Relaxed structures from a DFT study of Sr on Hf's site next to interstitial H in HfO2 (Pca21)

They can include metastable forms, forms that only their symmetry keeps from distorting, and reference structures, such as a clean host or a free molecule. Many lattices were held, and may come from another functional. Learned potentials proposed many of the starting structures, and made any amorphous part.

A supercell with the defect (1 H, 47 Hf, 96 O and 1 Sr atoms, net moment 1 μB), relaxed in HSE06:
145
Lattice="-5.2461 -10.0602 5.0588 -5.2461 5.0301 -10.1176 5.2461 -5.0301 -10.1176" pbc="T T T"
Hf -0.043 -1.149 -17.638
O -1.332 0.257 -16.425
O -1.292 -4.898 -16.342
O -0.754 -2.181 -15.905
O -3.271 -2.885 -15.571
H -2.509 -3.474 -15.45
Hf -2.451 -6.204 -15.19
Hf 0.202 -3.888 -15.188
Hf -2.382 -1.021 -15.123
O -3.843 -5.23 -13.885
O -1.247 -4.796 -13.89
O -3.838 -0.171 -13.908
O -1.21 0.221 -13.898
O -4.548 -7.918 -13.352
O -1.929 -7.191 -13.391
O 0.708 -2.849 -13.372
O -4.591 -2.903 -13.281
O -1.921 -2.118 -13.318
Hf -0.207 -6.203 -12.662
Hf 2.445 -3.834 -12.674
Hf -2.768 -8.87 -12.64
Hf -5.409 -6.217 -12.624
Hf -2.81 -3.832 -12.623
Hf -0.164 -1.171 -12.623
Hf -2.8 1.193 -12.619
O -1.403 -9.88 -11.388
O -4.026 -5.214 -11.374
O 1.205 -5.212 -11.429
O -1.404 -4.822 -11.377
O 3.841 -4.817 -11.404
O -4.026 -0.201 -11.39
O -1.402 0.207 -11.375
O -3.981 -10.217 -11.344
O -0.747 -7.205 -10.898
O 1.91 -2.867 -10.854
O -5.975 -2.195 -10.86
O -3.33 -7.867 -10.84
O -5.939 -7.169 -10.803
O -3.318 -2.861 -10.803
O -0.689 -2.146 -10.813
O -3.323 2.172 -10.827
Hf 2.742 -6.157 -10.247
Hf -2.438 -11.222 -10.098
Hf 0.151 -8.899 -10.132
Hf -5.044 -8.844 -10.096
Hf -2.452 -6.181 -10.112
Hf -5.08 -3.854 -10.121
Hf 0.164 -3.851 -10.122
Hf -2.438 -1.165 -10.106
Hf -5.064 1.154 -10.145
O -6.33 0.039 -8.965
O -3.86 -5.212 -8.861
O 1.394 -5.159 -8.913
O -6.475 -4.835 -8.862
O -1.233 -4.82 -8.865
O -3.782 -0.16 -8.861
O -3.854 -10.247 -8.84
O -1.27 -9.829 -8.846
O 4.026 -4.839 -8.83
O -1.191 0.189 -8.85
O 0.571 -7.776 -8.467
O -1.91 -12.221 -8.317
O -4.551 -7.89 -8.284
O -7.172 -7.191 -8.294
O -1.985 -7.146 -8.275
O 3.366 -6.728 -8.332
O -4.539 -2.861 -8.311
O 0.708 -2.854 -8.293
O -7.192 -2.17 -8.282
O -1.913 -2.161 -8.288
O -4.61 2.15 -8.291
Sr 2.534 -8.806 -7.713
Hf -0.149 -11.208 -7.595
Hf -2.797 -8.879 -7.578
Hf -5.421 -6.189 -7.588
Hf -0.19 -6.192 -7.615
Hf -8.047 -3.863 -7.589
Hf -2.801 -3.856 -7.591
Hf 2.438 -3.867 -7.586
Hf -5.405 -1.188 -7.571
Hf -0.167 -1.168 -7.579
Hf -2.779 1.165 -7.589
O 1.168 -10.283 -6.253
O -4.028 -10.245 -6.31
O -1.424 -9.888 -6.314
O 1.271 -5.271 -6.332
O -9.274 -5.236 -6.314
O -4.017 -5.223 -6.342
O -6.649 -4.853 -6.332
O -1.387 -4.83 -6.326
O -3.977 -0.206 -6.34
O -1.396 0.198 -6.325
O -0.717 -12.246 -5.756
O -3.309 -7.898 -5.756
O -5.94 -7.194 -5.767
O -0.64 -7.225 -5.79
O -8.574 -2.885 -5.762
O -3.32 -2.87 -5.777
O 1.927 -2.887 -5.764
O -5.962 -2.222 -5.783
O -0.693 -2.167 -5.757
O -3.356 2.202 -5.808
Hf 0.205 -13.897 -5.076
Hf -2.457 -11.258 -5.052
Hf -7.681 -6.201 -5.059
Hf -2.428 -6.207 -5.072
Hf -5.061 -3.869 -5.061
Hf 0.175 -3.865 -5.057
Hf -2.44 -1.179 -5.062
Hf 0.105 -8.955 -5.008
Hf -5.063 -8.884 -5.048
O -3.829 -10.255 -3.783
O -1.23 -9.91 -3.778
O -9.062 -5.22 -3.775
O -3.826 -5.232 -3.829
O -1.211 -4.852 -3.811
O -6.453 -4.841 -3.795
O -3.849 -0.18 -3.822
O -1.228 0.183 -3.803
O -7.18 -7.198 -3.255
O -1.922 -7.216 -3.275
O -4.543 -2.857 -3.255
O -1.908 -12.26 -3.239
O -4.546 -7.899 -3.23
O 0.694 -2.866 -3.238
O -1.93 -2.157 -3.234
Hf -2.804 -8.887 -2.511
Hf -5.415 -6.207 -2.528
Hf -0.188 -6.221 -2.516
Hf -2.797 -3.874 -2.549
Hf -0.175 -1.177 -2.529
O -4.029 -10.257 -1.254
O -1.412 -9.883 -1.27
O -4.02 -5.205 -1.331
O -1.412 -4.843 -1.297
O -3.336 -7.904 -0.706
O -5.958 -7.203 -0.72
O -3.315 -2.873 -0.71
O -0.726 -2.172 -0.722
Hf -2.456 -11.232 0.007
Hf -5.076 -8.883 0.019
Hf -2.461 -6.205 0.007
O -3.997 -5.367 1.147
O -3.846 -10.264 1.267
O -4.572 -7.943 1.863
